crystal	case	functional	remark	Si-29 contact hyperfine constant [MHz]	A$_{dip}$(²⁹Si) (A∥ = A$_{iso}$ + 2A_dip) [MHz]
diamond cubic silicon	interstitial gold (Au$_\text{i}$), charge 0, spin 1/2, about Td symmetry, nucleus: Si with 4 Si at 2.35 to 2.44 Å and 1 Au at 2.77 Å, 2.77 Å from the atom with the most spin, mean of 6 alike	DD-PBE0 on HSE06 geometries	this charge is never the stable one; probably depends on the cell's size; the isotropic part lacks core polarization	-22.4	0.19